intermetallic MgRhSn3 (space group #12) was studied in DFT (r2SCAN), where its mean atomic volume equals 23.0 Å^3/atom.

Within DFT (r2SCAN), GaY4GeN (space group #63) is found to have a mean atomic volume of 23.1 Å^3/atom.